First-principles data

[r2SCAN] Hf3P in Cmcm, orthorhombic: volume per atom = 19.1 Å3/atom
[r2SCAN] (0001)-oriented HfRe3CoIr3 surface in P-6m2, hexagonal: surface energy σ = 2.12 J m-2
[r²SCAN+rVV10] PtTeS/PtTe2 heterobilayer (remark: unreliable, as it has next to no gap): binding energy between the layers = 17.2 meV/Å², d_int = 3.28 Å, interface dipole = 0.687 eV
[r²SCAN+rVV10] DyH2(111)/AlN(0001)A interface, fit 2 (remark: this method failed a lab check: work of separation): ideal work of separation (W_sep) = 2.38 J m-2
[r²SCAN+rVV10] Fm-3m Ag(110) on Pm-3m Sr3BiN(110): minimum interfacial distance = 2.38 Å, interface dipole = 2.41 eV
[r2SCAN] Y2Nb3Si4 in Pnma, orthorhombic: volume per atom = 18.1 Å3/atom
[r²SCAN+rVV10] P63/mmc Mg(0001) on P63/mmc Ta4AlC3(0001), fit 2: ideal work of separation (W_sep) = 2.93 J m-2, minimum interfacial distance = 2.98 Å, work function difference (Mg minus Ta4AlC3) = -1.07 eV
[r²SCAN+rVV10 with HSE06 band edges] NiTe2/single-layer SnSe2 (remark: this method failed a lab check: a barrier's change between two contacts, against spectra): n-type Schottky barrier = 0.142 eV, p-type Schottky barrier = 1.29 eV
[r²SCAN+rVV10] TaN(10-10) [P-62m]/ZnSiN2(120) interface, fit 2: minimum interfacial distance = 1.75 Å, interface dipole = -0.0647 eV
[r²SCAN+rVV10] Au(111)/Li3Sb(111) interface, fit 2: minimum interfacial distance = 2.50 Å, interface dipole = 2.45 eV
[r²SCAN+rVV10 with HSE06 band edges] CdO(100) with a La2Sn2O7(100) overlayer: band offset VBM(La2Sn2O7) − VBM(CdO) = 0.321 eV, band offset CBM(La2Sn2O7) − CBM(CdO) = 3.88 eV
[r²SCAN+rVV10] BaTe(100)/B(01-12) interface: minimum interfacial distance = 2.32 Å